Simulation summary

compound  system  functional  result
uncharged aqueous species [Cd(C4H4O6)(H2O)5]  capped trigonal prismatic, singlet, ligand bound by 1 alcohol OH and 1 carboxyl O, protonated at alcohol O and coordinated alcohol O; ligand, in any protonation state: L-tartrate  ωB97M-V/SMD//B3LYP-D4 with no outer waters  net atomic charge of cadmium from intrinsic atomic orbitals 1.59 e; intrinsic atomic orbital charge on the L-tartrate ligand -1.75 e; mean IAO fragment charge per aquo ligand 0.03 e; IAO charge on the most positive H 0.429 e
aqueous [Cd(NO3)(H2O)5]⁺  distorted pentagonal bipyramidal, singlet, ligand bound by 2 O; ligand, in any protonation state: nitrate  ωB97M-V/SMD//B3LYP-D4 with no outer waters  net atomic charge of cadmium from intrinsic atomic orbitals 1.60 e; NO3 ligand charge (IAO) -0.90 e; mean IAO fragment charge per aquo ligand 0.06 e; IAO charge on the most positive H 0.433 e
uncharged aqueous species [Cd(HO2)2(H2O)4]  octahedral, singlet, ligand bound by 2 O, protonated at O ×2; ligand, in any protonation state: peroxide  ωB97M-V/SMD//B3LYP-D4 with no outer waters  net atomic charge of cadmium from intrinsic atomic orbitals 1.55 e; ⟨q_IAO(HO2)⟩ per ligand -0.79 e; mean IAO fragment charge per aquo ligand 0.01 e; IAO charge on the most positive H 0.427 e